First-principles data

formula & space group & theory & average volume per atom [A^3/atom] \\
\hline
orthorhombic NiPdIn2 & Pmm2, no. 25 & PBEsol & 16.1 \\